CaCd5As4 (P-3m1) | r2SCAN | volume: 24 Å³/atom
PtNO2F6 (Cmmm), at 1.5 GPa | optPBE-vdW | volume: 13 Å³/atom